Computed values

compound & space group & system & functional & result \\
\hline
C & Fd-3m & W on C's site, charge -1, spin 1/2, about D2d symmetry & HSE06 & total spin population on the C atoms 0.35 electrons; total spin population on the W atoms 0.65 electrons \\
zinc-blende carborundum & - & Cr-for-Si substitution, 3C polytype, +1 charge state, spin 1/2, roughly D2d symmetry & HSE06 & total spin population on the C atoms -0.32 electrons; total spin population on the Cr atoms 1.26 electrons; total spin population on the Si atoms 0.05 electrons \\